First-principles data

At the HSE06 on r2SCAN geometries level, an O atom (bonded to 1 In and 2 Ga; 2.53 Å from the defect) at interstitial H (charge -1; as H on metal; nearest metals In at 1.9 Å, In at 2.1 Å, Ga at 3.1 Å, Ga at 3.1 Å and Zn at 3.4 Å) in a-InGaZnO4 (low density, 5.24 g/cc) (remark: such values missed their lab check; a learned potential made the glass; usually not the lowest form at this charge) shows a nuclear quadrupole coupling constant C_Q of ¹⁷O of 6.08 MHz.